Within DD-PBE0 on HSE06 geometries, a Ti–Sc defect pair (Ti_Al–Sc_Al) in aluminum nitride (charge 0, spin 1/2, about Cs symmetry, nucleus: Al with 4 N at 1.88 to 1.91 Å, 2.98 Å from the atom with the most spin, mean of 2 alike) (remark: the sign means little, as η is near 1) is found to have an aluminum-27 nuclear quadrupole coupling eQV_zz/h of 2.66 MHz.

A F–Ca defect pair (F_O–Ca_Al) in α-alumina (charge +2, spin 1, about C1 symmetry, nucleus: Al with 6 O at 1.80 to 2.15 Å, 2.15 Å from the atom with the most spin) was studied in HSE06, where its aluminum-27 nuclear quadrupole coupling eQV_zz/h equals -7.01 MHz, its asymmetry parameter η equals 0.77, its local spin population from Voronoi analysis equals -0.006 electrons, its site-projected net spin of s character (PAW sphere) equals -0.003 electrons, its local p-channel spin population (PAW-sphere projection) equals -0.004 electrons and its d-orbital spin population in the atom's PAW sphere equals -0.001 electrons.